First-principles data

compound; space group; functional; result
Pt2FeAl; I4/mmm; r2SCAN; "size of the spin moment per platinum atom with spin-orbit interaction included 0.18 Bohr magnetons; size of the spin moment per iron atom with spin-orbit interaction included 3.17 Bohr magnetons; total ms (with SOC) 3.40 μB per formula unit"
Rb3AgPu2Se6; C2/m; r2SCAN+rVV10; size of the spin moment per plutonium atom with spin-orbit interaction included 3.98 Bohr magnetons
Cs3U3SnS8; R-3m; r2SCAN+rVV10; "size of the spin moment per uranium atom with spin-orbit interaction included 2.02 Bohr magnetons; total ms (with SOC) 6.65 μB per formula unit"
Ca2NpTcN5; Cmc2_1; r2SCAN; size of the spin moment per neptunium atom with spin-orbit interaction included 1.06 Bohr magnetons
PuP4O12; C2/m; r2SCAN+U; "size of the spin moment per plutonium atom with spin-orbit interaction included 3.45 Bohr magnetons; total ms (with SOC) 3.84 μB per formula unit"
Rb2TlCrF6; Fm-3m; r2SCAN+U; size of the spin moment per chromium atom with spin-orbit interaction included 2.41 Bohr magnetons
TlAg3VSe4; P-43m; r2SCAN+rVV10; size of the spin moment per vanadium atom with spin-orbit interaction included 1.11 Bohr magnetons
Na2Li2CoTeO6; C2; r2SCAN+U; size of the spin moment per cobalt atom with spin-orbit interaction included 2.60 Bohr magnetons
CsHgAl2I8; P-3; r2SCAN+rVV10; size of the spin moment per mercury atom with spin-orbit interaction included 0.34 Bohr magnetons
NpOBr2; Cm; r2SCAN+rVV10; size of the spin moment per neptunium atom with spin-orbit interaction included 2.39 Bohr magnetons
Hg2CrTa2S6; C2/m; r2SCAN+rVV10; "size of the spin moment per chromium atom with spin-orbit interaction included 2.45 Bohr magnetons; size of the spin moment per tantalum atom with spin-orbit interaction included 0.18 Bohr magnetons; total ms (with SOC) 1.95 μB per formula unit"
CeRu4Sb12; Im-3; r2SCAN; size of the spin moment per cerium atom with spin-orbit interaction included 1.02 Bohr magnetons